DFT results

formula, space group, case, functional, remark, result, observed
ordered Mg0.5Cd0.5S, "P-4m2, #115", -, DFT (r2SCAN), -, average volume per atom 24 Å³/atom, -
intermetallic LaCoGa6, "P4/mmm, #123", -, HISS, -, "near-Fermi-level density of states (DOS, window half-width ≈ 0.4 eV) 0.246 states/eV per atom", -
strontium palladium antimonide (Sr3Pd4Sb4), "Pmmm, #47", "point defect Sr_i⁰, cell size N_atoms = 33", HSE12, -, "near-Fermi-level density of states (DOS, window half-width ≈ 0.4 eV) 0.208 states/eV per atom", -
(110) half-Heusler ZrPdGe surface, "F-43m, #216", film thickness 8.6 Å, LAK, -, conduction band minimum below the vacuum level 3.8 eV, -
rubidium potassium manganese fluoride (Rb2KMnF6), "I4/m, #87", -, TM, "doubtful: the run may have ended in a false, metastable or unconverged electronic or spin state", highest spin magnetic moment among all atomic sites 1.851 μB, -
calcium copper arsenide (CaCuAs), "I41md, #109", "(110)-oriented surface, film thickness 7.2 Å", DFT (PBEsol), -, E_surf 0.9 J/m², -
(11-20) intermetallic Co4NiCu2 surface, "R3m, #160", film thickness 4.9 Å, DFT (PBEsol), -, E_surf 2.6 J/m², -
ordered Cd0.5Hg0.5S0.5Se0.5, "P3m1, #156", -, DFT (PBEsol), -, elastic modulus C44 12.74 GPa; Voigt-Reuss-Hill Poisson ratio ν_VRH 0.376; polycrystalline longitudinal sound velocity 3.394 km/s; polycrystalline transverse sound velocity 1.511 km/s; Debye temperature Θ_D from the average sound velocity 169.5 K, -
intermetallic MgPrPtIn3, "Pmma, #51", -, DFT (PBEsol), -, density 8.799 g/cm3; average nearest-neighbor distance ⟨d_NN⟩ 2.784 Å; unit cell dimension a 8.281 Å; cell parameter along the b axis 4.314 Å; lattice parameter c 7.446 Å; mean separation ⟨d⟩ between praseodymium and its 13 closest neighbors 3.398 Å, -
intermetallic MnIr8, "I4/mmm, #139", "point defect N_i⁰, 27-atom supercell, Mn-rich conditions", mBEEF, doubtful: it includes the strain energy of another functional's geometry, formation enthalpy 2.9 eV, -
trinickel boride, "P1, #1", "point defect Cu_Ni (next to 3 B and 10 Ni), 1 of 24 replaced", MACE-MPA-0 (machine-learned potential), -, substitution energy 0.3 eV, -
Hf3Zr2C3N2, P1, "neutral Hf-on-Zr antisite (site 1 of 2), 30-atom cell, from the pure elements", hybrid DFT (HSE06), doubtful: it includes the strain energy of another functional's geometry, formation enthalpy 0.0 eV, -
magnesium indium nitride (Mg6In2N), "P4/mmm, #123", -, DFT (LDA), -, "near-Fermi-level density of states (DOS, window half-width ≈ 0.4 eV) 0.339 states/eV per atom", -
(110) intermetallic Ca3Mg4Sc surface, "P4/mmm, #123", film thickness 10.7 Å, hybrid DFT (HSE06), -, calculated E_g 0.0 eV, -
CdSiP2, I-42d, "Ru substituting for Cd, 1 in 8", hybrid DFT (HSE06), doubtful, calculated widest gap in the density of states around E_F 0.483 eV, undoped CdSiP2 (I-42d): band gap = 2.2 eV
RuB2, Pmmn, "(100) surface, 18.5 Å film", PET-OMat-S (machine-learned potential), -, E_surf 2.4 J/m², -
Pb3GeSe4, C2/m, -, r²SCAN+rVV10, -, E_form -0.4 eV/atom, -
(10-10) intermetallic Sc4IrCu2Zn surface, "R-3m, #166", film thickness 5.3 Å, hybrid DFT (HSE06), doubtful: it includes the strain energy of another functional's geometry, E_surf 1.6 J/m², -
lanthanum scandium bismuth oxide (LaScBi2O6), "R3, #146", "point defect Si_Bi (site 2 of 2), 1 of 6 replaced", N12-SX, doubtful, M_tot per cell 0.500 μB; highest spin magnetic moment among all atomic sites 0.028 μB, -
silver copper oxide (AgCu2O4), "C2/c, #15", "point defect F_O, 1 of 16 replaced", vdW-DF2, doubtful: it includes the strain energy of another functional's geometry, substitution energy -1.5 eV, -
ordered Zn0.5Cd0.5SnSCl2, "C2/m, #12", -, hybrid DFT (HSE06), doubtful: it includes the strain energy of another functional's geometry, energy relative to the composition-weighted average of CdSnSCl2 and ZnSnSCl2 in their Cmcm forms -2.292 meV atom⁻¹, -
cesium bismuth selenide (CsBiSe2), "R-3m, #166", -, TASK, -, calculated widest gap in the density of states around E_F 1.933 eV; calculated HOMO-LUMO gap 1.933 eV, -
europium silver phosphide (EuAgP), "P63/mmc, #194", "point defect N_i⁰, cell size N_atoms = 24", DFT (PBEsol), doubtful, "near-Fermi-level density of states (DOS, window half-width ≈ 0.4 eV) 2.180 states/eV per atom", -
InGaSTe, -, "Co substituting for Ga in a sheet, 1 in 9", DFT (PBEsol), doubtful, WF 5.2 eV, -